Computed values

crystal; system; theory; remark; result
ZrO₂ (polar orthorhombic, Pca2_1) co-doped with Gd on 6.25% and Si on 3.12% of cation sites, with charge-compensating vacancies on 1.56% of the O sublattice; zero external stress, one Zr₂₉Gd₂SiO₆₃ SQS supercell, one domain, index 1 for the long axis and 3 for the polar axis, pointing along P relative to fluorite; r2SCAN meta-GGA; not checked against measurements; "elastic constant C11 309 GPa; elastic constant C22 363 GPa; elastic constant C33 366 GPa; elastic constant C23 123 GPa; elastic constant C13 106 GPa; elastic constant C12 124 GPa"
wurtzite GaN with Zn on 4.17% of the cation sites and Si on 4.17% of the cation sites; stress-free, one quasi-random Ga44Zn2Si2N48 cell, single domain; DFT-LDA; not checked against measurements; "elastic constant C11 365 GPa; elastic constant C12 139 GPa; elastic constant C13 101 GPa; elastic constant C33 409 GPa; elastic constant C44 96 GPa"